Compound	Functional	Conduction band offset (InOBr relative to MoTe2) [eV]
InOBr on MoTe2	r2SCAN+rVV10 with HSE06 band edges	-0.559